[ωB97M-V//r2SCAN+rVV10] Hf(NEt2)4 adsorbed on α-cristobalite SiO2(101) with 4.9 single silanols per nm², coverage 0.61 per nm², reacted: HfC16H41N4 (with H from the surface, on O) (remark: the same calculation in r2SCAN+rVV10 missed its lab check; other products may be lower): reactive chemisorption energy, gas-phase reference (negative = exothermic) = -2.15 eV
[ωB97M-V/SMD//B3LYP-D4] aqueous cleavage of the Si-O bond of Si(OH)3-OH by NH2OH (by its O), microsolvated by 3 extra waters, 1 mol/L etchant, associative route, not the most favorable path found (remark: this method missed its lab check; a structure keeps a stray imaginary mode): Gibbs energy of activation at 25 °C taken as the largest increase from the reactants or any preceding minimum = 76.6 kJ mol⁻¹
[ωB97M-V//r2SCAN+rVV10] Si(100)-(2×1):H with one H per dimer atom, reaction Si-H* + Ge2H6 → Si-GeH3* + GeH4, A = 1.18 nm² per cell (remark: r2SCAN+rVV10 missed its lab check on barriers): activation barrier from the adsorbed state = 2.80 eV, transition-state energy referenced to the reactants at infinite separation = 2.30 eV
[ωB97M-V//ωB97X-D3(BJ)] gas-phase dissociation SiCl3(NMe2) → SiCl2(NMe2) + Cl (remark: not checked against measurements): D_0 = 4.81 eV
[DFT-HSE06] monoclinic HfO2 [P21/c], Sn on Hf's site, in its lowest form at each charge (remark: the supercell may bias an open shell's anisotropy; not checked against measurements): sensitivity of the defect formation energy to biaxial tensile strain in the (001) plane, charge state +1, electron chemical potential at the VBM = 14 meV/%, strain sensitivity of the charged-state formation energy at the VBM, q = +1, uniaxial tensile stress along [100], signed per unit tensile strain = 4 meV/%
[r2SCAN+rVV10] Hf0.5Zr0.5O2 (polar orthorhombic Pca2₁) doped with Mg on 3.12% of the cation sublattice and charge-balanced by vacancies on 1.56% of O sites, (111) film, +1% biaxial strain, Zr16Hf15MgO63 SQS cell, homogeneous polarization switching via Pbcm with O crossing the cation planes (remark: not checked against measurements): polarization reversal barrier = 150.8 meV per formula unit, E_reversed − E_initial (dopants fixed in place) = -0.1 meV per formula unit, ½ΔP on switching, c-axis component = 67.7 μC cm⁻², out-of-plane spontaneous polarisation = 39.0 μC cm⁻²
[PBEsol at r2SCAN's lattice] ZnO (zinc(II) oxide), point defect N_{O}, Cs configuration, almost trigonal C3v, q = 0: average N–Zn bond length over 4 bonds to the defect N = 1.929 Å
[ωB97M-V//ωB97X-D3(BJ)] gaseous ReO2(OH), name: hydroxodioxorhenium (remark: not checked against measurements; spin-contaminated): vertical detachment energy (VDE) of the anion = 2.46 eV
[HISS] Si dangling orbital (•Si≡Ge2O) in the near-interface region of HfO2/SiO2 on (001)-oriented Si0.75Ge0.25 strained to the Si lattice, 0.4 Å into the Si0.75Ge0.25 from interface 4, the lower (001) face of Si0.75Ge0.25 against SiO2, total charge 0, reaction: among the atoms of Si-Cl + H2O, a step that breaks Si-Cl and forms Si-O, Hf-Cl and Cl-H (remark: one path at one site in one model; a more direct path may be much lower; not checked against measurements): barrier height for the reverse reaction = 1.56 eV
[r2SCAN + one-dimensional multiphonon theory with HSE06 coupling] InGaZnO4 (indium gallium zinc oxide) [P2/m], v_{O}-Al_{Ga} complex, with an ordered cation distribution, O site with local environment 1 Ga + 3 In, mean neighbour distance 2.15 Å, net spin moment 1 μB when the charge is +1 and 0 μB when it is 0, in a metastable geometry when it is 0 (remark: one charge is never the lowest (negative U); the pair isn't bound at some charges; one charge would lose its carrier to a band; near or past the s-wave limit, so it only shows fast capture; such values missed their lab check badly, and real capture can be far faster): direct nonradiative multiphonon electron capture cross section at room temperature, initial charge state +1 = 4.1e-16 cm²
[DFT-r2SCAN] sphalerite-structure GaN:Sc (50 at.% of cations), no applied stress, one SQS realization with cell contents Ga24Sc24N48 (remark: the same calculation in HSE06 missed its lab check): computed VBM–CBM gap (counting any defect levels) = 3.1 eV
[B2GP-PLYP-D3(BJ)//ωB97X-D3(BJ)] gaseous OsF, name: osmium monofluoride (remark: not checked against measurements): vertical detachment energy (VDE) of the anion = 2.16 eV
[DFT-r2SCAN] AuAl2 (purple gold) [Fm-3m], point defect F_{i}, lowest-energy site, F coordinated by 2 Al: lowest of the three local vibrational mode energies of F (host atoms fixed) = 11 meV, F vibrational energy ħω (middle of three modes, frozen host lattice) = 46 meV, highest of the three localised-mode energies of fluorine (frozen host) = 57 meV
[DFT-r2SCAN] single H atom inserted into amorphous Mo2C, top of the lowest-barrier long-range migration path in one cell, molybdenum neighbors at 1.75, 1.80 and 1.81 Å (remark: a learned potential made the glass): imaginary vibrational frequency of H in the fixed host (lowest of three modes) = 655 cm⁻¹, H vibrational frequency (host atoms fixed, middle of three modes) = 1707 cm-1, vibrational frequency ν_max of H (highest of 3 modes, fixed host) = 1882 cm-1
[transition-state theory on rev-vdW-DF2//r2SCAN+rVV10] clean C54-TiSi2(001), reaction Ru(EtCp)(NC4H4) → Ru(EtCp)* + NC4H4* (Ru(EtCp)(NC4H4) = (ethylcyclopentadienyl)(pyrrolyl)ruthenium), supercell area 1.57 nm², p_gas = 10 Pa (remark: this method missed its lab check on sticking probabilities; a higher saddle may lie on the way; the adsorbed molecule has a nearly broken bond; the slab has a lower form): log10[k(250 °C)/s⁻¹] for the adsorbed precursor state reacting = 8.3
[PBE0-D3(BJ)/SMD//B3LYP-D4 with no outer waters] the aqueous conversion of [Zn(C3H10N2)(H2O)4]²⁺ (octahedral, singlet, ligand bound by 2 amine N) to [Zn(C3H10N2)(H2O)2]²⁺ (tetrahedral, singlet, ligand bound by 2 amine N), balanced by liquid water; ligand, in any protonation state: 1,3-diaminopropane (remark: not checked against measurements): Gibbs energy change under standard-state conditions at 25 °C = -0.2 kJ mol⁻¹